Calculated properties

The reaction O-H* + SiMe2(NMe2)2 → O-SiMe2(NMe2)* + HNMe2 (SiMe2(NMe2)2 = bis(dimethylamino)dimethylsilane) on native cobalt oxide, modelled as wurtzite CoO(0001) with 5.7 bridging OH/nm² (supercell area of 1.40 nm²) was studied in rev-vdW-DF2//r2SCAN+rVV10 (remark: not checked against measurements; this method nearly closes the oxide's gap), where its reaction energy from the separated reactants to the adsorbed products equals -1.40 eV, its reaction energy from the separated reactants to the separated products equals -1.04 eV and its by-product desorption energy equals 0.36 eV. Within HSE06-D3(BJ)//r2SCAN+rVV10, the reaction O-H* + HfCpCl3 → O-Hf(C5H5)Cl2* + HCl (HfCpCl3 = trichloro(cyclopentadienyl)hafnium) at a full inhibitor layer of aniline (bound by aniline + OH* → C6H6N* + H2O; 4.2 per nm²) on a-HfO2 with a surface OH coverage of 6.7 per nm² (supercell area of 1.19 nm²) (remark: not checked against measurements; one patch of a glass that a learned potential made) is found to have a reaction energy from the separated reactants to the separated products of 2.29 eV. The reaction Ru(tmm)(CO)3 → Ru(tmm)(CO)2* + CO* (Ru(tmm)(CO)3 = tricarbonyl(trimethylenemethane)ruthenium) at a full inhibitor layer of 1,2,4-triazole (bound by triazole → C2H2N3* + ½ H2; 5.4 per nm²), less one molecule per cell, on clean (111) facet of Cu (supercell area of 1.48 nm²) was studied in optB88-vdW//r2SCAN+rVV10 (remark: not checked against measurements; a spectator ligand has slipped on or left its metal; the inhibitors move aside, over an unknown barrier), where its reaction energy from the separated reactants to the adsorbed products equals 0.77 eV. The reaction Ru(cymene)(chd) → Ru(cymene)* + chd* (Ru(cymene)(chd) = (1,3-cyclohexadiene)(p-cymene)ruthenium) on clean (0001) facet of Co (supercell area of 1.47 nm²) was studied in rev-vdW-DF2//r2SCAN+rVV10 (remark: not checked against measurements), where its energy of the adsorbed products relative to the separated reactants, with surface annealing equals -2.67 eV. The reaction Ru(CO)3(dmbd·H)* + H2 → RuH(CO)3(dmbd·H)* + H* (with that H on an atom that held the fragment) on amorphous WO3 with 4.1 OH per nm² (a model of tungsten's native oxide), carrying the product of O-H* + Ru(dmbd)(CO)3 → O-Ru(CO)3(dmbd·H)* (supercell area of 1.46 nm²) was studied in r2SCAN+rVV10 (remark: not checked against measurements; a product has no bond to the surface, and might desorb; one patch of a glass that a learned potential made; other bonds change too), where its reaction energy from the separated reactants to the adsorbed products equals -0.06 eV. Within r2SCAN+rVV10, the reaction O-H* + HfCl4 → O-HfCl3* + HCl at a full inhibitor layer of (dimethylamino)trimethylsilane (bound by SiMe3(NMe2) + H* → SiC3H9* + C2H7N; 2.3 per nm²), less one molecule per cell, on hydroxylated rutile SnO2(110) with terminal and bridging OH at 4.7 and 4.7 per nm² respectively (supercell area of 1.29 nm²) (remark: not checked against measurements; sensitive to the slab's thickness) is found to have a reaction energy from the separated reactants to the adsorbed products of -1.18 eV and a reaction energy from the separated reactants to the separated products of -0.93 eV. The reaction Ru(EtCp)* + H2 → RuH* + EtCpH on AlN(0001), with NH2 on three in four of the top Al atoms and NH3 on the rest, carrying the product of N-H* + Ru(EtCp)(NC4H4) → N-Ru(EtCp)* + pyrrole (supercell area of 1.00 nm²) was studied in r2SCAN+rVV10 (remark: not checked against measurements; the polar slab has an unscreened field; the precursor's own reaction is doubtful), where its reaction energy from the separated reactants to the adsorbed products equals 0.98 eV, its reaction energy from the separated reactants to the separated products equals 3.27 eV and its by-product desorption energy equals 2.30 eV. The reaction Ru(dmpd)2 → Ru(dmpd)* + dmpd* (Ru(dmpd)2 = bis(2,4-dimethylpentadienyl)ruthenium) on clean (111) facet of Pt (supercell area of 1.07 nm²) was studied in optB88-vdW//r2SCAN+rVV10 (remark: not checked against measurements; its electronic state is in doubt), where its reaction energy from the separated reactants to the adsorbed products equals -3.15 eV. Within optB88-vdW//r2SCAN+rVV10, the reaction Hf(NMe2)4 → C8H23HfN4* + H* (by C-H scission, on the surface's metal atoms; Hf(NMe2)4 = tetrakis(dimethylamido)hafnium) at a full inhibitor layer of aniline (bound by aniline → C6H6N* + ½ H2; 3.5 per nm²) on W(110)-(2×1)-O (0.5 ML, threefold hollow sites) (supercell area of 1.70 nm²) (remark: not checked against measurements; a product has no bond to the surface, and might desorb) is found to have a reaction energy from the separated reactants to the adsorbed products of -0.20 eV. The reaction N-H* + Mn(iPr-amd)2 → N-Mn(iPr-amd)* + HiPr-amd (Mn(iPr-amd)2 = bis(N,N'-diisopropylacetamidinato)manganese) on amorphous Si3N4 with surface densities of 4.3 NH2 and 4.3 NH per nm² (supercell area of 2.33 nm²) was studied in HSE06-D3(BJ)//r2SCAN+rVV10 (remark: not checked against measurements; its edge-sharing tetrahedra may be unusually reactive; one patch of a glass that a learned potential made; the slab has a lower form), where its reaction energy from the separated reactants to the adsorbed products equals -1.50 eV, its reaction energy from the separated reactants to the separated products equals -0.14 eV, its reaction energy between isolated reactants and isolated products, surface annealed equals -0.25 eV and its by-product desorption energy equals 1.37 eV. The reaction O-H* + HfCl4 → O-HfCl3* + HCl at a full inhibitor layer of pyridine (bound by pyridine → C5H4N* + H*; 2.0 per nm²), less one molecule per cell, on OH-terminated a-MoO3 (4.1 OH/nm²) as a model for molybdenum native oxide (supercell area of 1.46 nm²) was studied in rev-vdW-DF2//r2SCAN+rVV10 (remark: not checked against measurements; one patch of a glass that a learned potential made), where its reaction energy from the separated reactants to the separated products equals -0.81 eV. Within optB88-vdW//r2SCAN+rVV10, the reaction O-H* + HfCpCl3 → O-Hf(C5H5)Cl2* + HCl (HfCpCl3 = trichloro(cyclopentadienyl)hafnium) on Ru(0001) surface covered by disordered RuO2 with 3.8 OH/nm² (Ru native-oxide model) (supercell area of 1.57 nm²) (remark: not checked against measurements; a structure isn't fully relaxed; its electronic state is in doubt; one patch of a glass that a learned potential made; other bonds change too) is found to have a reaction energy from the separated reactants to the adsorbed products of -0.59 eV and a by-product desorption energy of 0.22 eV. Within rev-vdW-DF2//r2SCAN+rVV10, the reaction MoCl5 → MoCl4* + Cl* at a full inhibitor layer of benzenethiol (bound by PhSH → C6H5S* + ½ H2; 2.8 per nm²) on clean TiN (100) facet (supercell area of 1.78 nm²) (remark: not checked against measurements; the inhibitors move aside, over an unknown barrier) is found to have a reaction energy from the separated reactants to the adsorbed products of -2.48 eV. The reaction [C4H9S]* + Ru(EtCp)2 → EtCp* + [C4H9S]Ru(EtCp) (Ru(EtCp)2 = bis(ethylcyclopentadienyl)ruthenium) at a full inhibitor layer of butanethiol (bound by BuSH → C4H9S* + H*; 0.7 per nm²) on dehydrated a-SiO2 (1.4 free OH nm⁻², strained and exposed Si) (supercell area of 1.45 nm²) was studied in ωB97M-V//r2SCAN+rVV10 (remark: not checked against measurements; one patch of a glass that a learned potential made; the slab has a lower form), where its reaction energy from the separated reactants to the adsorbed products equals 1.03 eV and its reaction energy from the separated reactants to the separated products equals 2.49 eV. The reaction Ge-H* + Ru(dmbd)(CO)3 → Ge-Ru(CO)3(dmbd·H)* (Ru(dmbd)(CO)3 = tricarbonyl(2,3-dimethylbutadiene)ruthenium) on Si0.5Ge0.5(100)-(2×1) slab with one H adsorbed on each atom of the surface dimers (supercell area of 1.22 nm²) was studied in r2SCAN+rVV10 (remark: not checked against measurements; one random arrangement of the alloy), where its reaction energy from the separated reactants to the adsorbed products equals -0.47 eV. Within RPBE//r2SCAN+rVV10, the reaction aniline → C6H6N* + H* (by C-H scission) on CoSi2(111) terminating in a Si-Co-Si sandwich layer, without adsorbates (supercell area of 1.10 nm²) (remark: not checked against measurements) is found to have an energy of the adsorbed products relative to the separated reactants, with surface annealing of 0.41 eV. Within RPBE//r2SCAN+rVV10, the reaction Ru(dmbd)(CO)3 → C9H9O3Ru* + H* (by C-H scission, on the surface's metal atoms; Ru(dmbd)(CO)3 = tricarbonyl(2,3-dimethylbutadiene)ruthenium) on bare cubic TaN(100), distorted (1.54 nm² cell) (remark: not checked against measurements; a structure isn't fully relaxed; its electronic state is in doubt; other bonds change too; the ideal slab's distortion is peculiar to this cell) is found to have a reaction energy from the separated reactants to the adsorbed products of -0.34 eV. Within r2SCAN+rVV10, the reaction Co(CO)3(NO) → Co(CO)2(NO)* + CO* at a full inhibitor layer of (dimethylamino)trimethylsilane (bound by SiMe3(NMe2) → SiC5H14N* + ½ H2; 1.9 per nm²), less one molecule per cell, on clean (0001) facet of Ru (supercell area of 1.57 nm²) (remark: not checked against measurements) is found to have a reaction energy from the separated reactants to the adsorbed products of -4.33 eV. Within rev-vdW-DF2//r2SCAN+rVV10, the reaction HfCp(NMe2)3 → Hf(NMe2)3* + C5H5* (HfCp(NMe2)3 = (cyclopentadienyl)tris(dimethylamido)hafnium) on clean (111) facet of Ir (supercell area of 1.02 nm²) (remark: not checked against measurements) is found to have a reaction energy from the separated reactants to the adsorbed products of -2.97 eV. Within r2SCAN+rVV10, the reaction Ru(dmbd)(CO)3 → Ru(dmbd)(CO)2* + CO (Ru(dmbd)(CO)3 = tricarbonyl(2,3-dimethylbutadiene)ruthenium) on 4H-SiC(0001), with one OH on each top Si atom (0.98 nm² cell) (remark: not checked against measurements; on the hexagonally stacked one of this polytype's two terraces) is found to have a reaction energy from the separated reactants to the separated products of 1.05 eV. Within optB88-vdW//r2SCAN+rVV10, the reaction Ru(tmm)(CO)3 → C7H5O3Ru* + H* (by C-H scission; Ru(tmm)(CO)3 = tricarbonyl(trimethylenemethane)ruthenium) on clean (111) facet of Rh (supercell area of 0.99 nm²) (remark: not checked against measurements; its electronic state is in doubt; other bonds change too; r2SCAN+rVV10's magnetism here may be an artefact) is found to have an energy of the adsorbed products relative to the separated reactants, with surface annealing of -3.31 eV. The reaction HfCl4 → HfCl3* + Cl* at a full inhibitor layer of butanethiol (bound by BuSH + OH* → C4H9S* + H2O; 5.5 per nm²) on hydroxylated (0001) surface of wurtzite ZnO with 5.6 bridging OH groups per nm² (supercell area of 1.44 nm²) was studied in rev-vdW-DF2//r2SCAN+rVV10 (remark: not checked against measurements; in the adsorbed product the ligand only bridges to the surface; other bonds change too; the polar slab has an unscreened field), where its reaction energy from the separated reactants to the adsorbed products equals 1.98 eV. Within rev-vdW-DF2//r2SCAN+rVV10, the reaction MoO2Cl2 → MoOCl2* + O* at a full inhibitor layer of aniline (bound by aniline → C6H6N* + ½ H2; 3.9 per nm²) on Mo(110)-(2×1)-O (0.5 ML, threefold hollow sites) (supercell area of 1.82 nm²) (remark: not checked against measurements) is found to have a reaction energy from the separated reactants to the adsorbed products of 0.05 eV.